{"formula": "BaZrO₃", "sg": "Imma", "xc": "a fit to the RPA's screening (on r2SCAN's bands)", "screening wavenumber [Å⁻¹]": 1.42}
{"formula": "Ca₄Zn₂As₂Te₃", "sg": "P3̄m1", "case": "(101̄2) facet", "xc": "r2SCAN meta-GGA", "E_surf [J m-2]": 0.49}
{"formula": "SrO", "sg": "P6₃/mmc", "xc": "r2SCAN meta-GGA", "crystal density [g/cm3]": 5.02, "E_compound − E_competing phases [meV atom⁻¹]": 25, "cohesive energy Ec [eV atom⁻¹]": 5.27, "measured": "SrO (Fm-3m): cohesive energy = 239.8 kcal/mol (atomization energy per formula unit); SrO (rock salt, Fm-3m): density = 4.99 g/cm³ (300 K, X-ray density)"}
{"formula": "PaTc₃B₂", "sg": "P6/mmm", "case": "(213̄0) facet", "xc": "r2SCAN meta-GGA", "E_surf [J m-2]": 2.22}
{"formula": "Zr₂TiVN₄", "sg": "R3̄m", "xc": "r2SCAN meta-GGA", "magnetic moment [Bohr magnetons per atom]": 0.00}
{"formula": "KAgMgSnO₄", "sg": "P2₁/c", "xc": "r2SCAN+rVV10", "incompressibility [GPa]": 114}
{"formula": "NaHf₅Ta₃Sb₄S₂₄", "sg": "P312", "case": "(0001) facet", "xc": "r2SCAN meta-GGA", "E_surf [J m-2]": 0.05}
{"formula": "Cd₂BeTe₃", "sg": "Cmc2₁", "xc": "a search for surface states (r2SCAN+rVV10)", "remark": "may differ on a face or cut of like energy", "calculated band gap of the surface at the semilocal level [eV]": 1.94}
{"formula": "Ba₃Y₂O₆", "sg": "Cmce", "xc": "r2SCAN meta-GGA", "weighted surface energy γ̄ (Wulff shape) [J m-2]": 0.69, "fraction of the Wulff shape covered by the predominant {hkl} family [%]": 65, "flatness of the minimum-surface-energy crystal shape": 1.05, "elongation of the equilibrium crystal shape": 1.01, "equilibrium crystal shape (ECS) sphericity Ψ": 0.87, "5 nm particle formation energy [eV atom⁻¹]": -3.129}
{"formula": "AlTi2O5", "sg": "Cmcm", "xc": "r2SCAN meta-GGA", "largest site-resolved magnetic moment [Bohr magnetons]": 0.34, "magnetization [T]": 0.13, "abs(P(EF)) [%]": 100, "FM stabilisation energy against the most favourable competing order [meV per magnetic atom]": 5}
{"formula": "CsCoGaRuO6", "sg": "C2221", "xc": "r2SCAN+rVV10", "crystal density [g/cm3]": 4.89, "E_compound − E_competing phases [meV atom⁻¹]": 54, "cohesive energy Ec [eV atom⁻¹]": 4.81}
{"formula": "LiMn2FeO6", "sg": "C2/m", "xc": "r2SCAN+U", "calculated min. direct gap [eV]": 2.58}
{"formula": "Pt3InSn5", "sg": "Imm2", "case": "temperature: 1200", "xc": "PET-MAD", "max(αa, αb, αc) − min(αa, αb, αc) for 300–1200 K (MD, universal ML potential) [×10⁻⁶ K⁻¹]": 0.3}
{"formula": "cubic perovskite SrTaO3", "sg": "Pm-3m", "case": "(211) surface", "xc": "r2SCAN meta-GGA", "E_surf [J m-2]": 1.24}
{"formula": "NbInGa₆Sb₈", "sg": "F4̄3m", "case": "(1 1 0) facet", "xc": "r2SCAN meta-GGA", "adsorption energy of intact CH₄ (r²SCAN) [eV]": -0.09}
{"formula": "LaGaSiO", "sg": "R3m", "xc": "r2SCAN+rVV10", "volume [Å3/atom]": 20.1}
{"formula": "Zr₃₂O₉N₂₇", "sg": "P31m", "xc": "r2SCAN meta-GGA", "enthalpy of formation [eV atom⁻¹]": -2.17}
{"formula": "Ba2La5As2Se3S2", "sg": "I4/mmm", "xc": "DFT (PBEsol)", "volume [Å3/atom]": 28.6}
{"formula": "MgSc₇In₈Te₁₆", "sg": "C2/m", "xc": "r2SCAN+rVV10", "modulus of rigidity [GPa]": 25, "elastic modulus [GPa]": 62}
{"formula": "TaHg₂Ga", "sg": "P4/mmm", "case": "(1 1 0) facet", "xc": "r2SCAN meta-GGA", "electron work function [eV]": 4.38}
{"formula": "Mn2O3(SeO4)", "sg": "P-3", "xc": "r2SCAN+U+rVV10", "modulus of rigidity [GPa]": 31, "elastic modulus [GPa]": 75}
{"formula": "CoPt₆", "sg": "P3̄m1", "xc": "r2SCAN meta-GGA", "enthalpy of formation [eV atom⁻¹]": -0.04}
{"formula": "GdAgMg₈Hg₂₂Te₃₂", "sg": "Cm", "xc": "HSE06 hybrid DFT", "calculated bandgap [eV]": 0.90}
{"formula": "CaBi₂O₄", "sg": "C2/m", "xc": "r2SCAN+U", "enthalpy of formation [eV atom⁻¹]": -1.93}